Calculated properties

| Crystal | System | Theory | Remark | Binding energy of occupied level 10 (counted from the highest, with levels of like energy grouped) [eV] | Binding energy of occupied level 11 (counted from the highest, with levels of like energy grouped) [eV] | Binding energy of occupied level 12 (counted from the highest, with levels of like energy grouped) [eV] | Binding energy of occupied level 13 (counted from the highest, with levels of like energy grouped) [eV] |
|---|---|---|---|---|---|---|---|
| gaseous P(NCO)3 | name: tris(isocyanato)phosphine | G0W0@ωB97X-D3(BJ)//ωB97X-D3(BJ) | not checked against measurements | 23.9 | 29.7 | 30.5 | 34.8 |
| gaseous SiF2ClBr | name: bromochlorodifluorosilane | G0W0@ωB97X-D3(BJ)//ωB97X-D3(BJ) | not checked against measurements | 20.1 | 25.2 | 26.5 | 38.4 |